Cu$_{10}$Sn$_3$ (space group P6$_3$/m), Ag dopant on a Cu site (site 1 of 4), 1 in 20; DFT-PBEsol; substitution energy 0.08 eV